Within PET-OMAD-S+D3(BJ) (machine-learned potential), the (001) surface of NaBiO2 (C2/c) (4.8 Å film) is found to have a γ_surf of 0.62 J/m².

Within CHGNet 0.3.0 (machine-learned potential), the (101) surface of MnSn2 (I4/mcm) (4.1 Å film) is found to have a γ_surf of 0.50 J/m².

the antifluorite sodium telluride (111) surface (8.4 Å thick layer) was studied in DFT-PBE (remark: doubtful: it includes the strain energy of another functional's geometry), where its γ_surf equals 0.17 J/m².

Within DFT (LDA), the Al3P2As (11-20) surface (#156) (9.8 Å thick layer) (remark: doubtful: it includes the strain energy of another functional's geometry) is found to have a γ_surf of 1.01 J/m².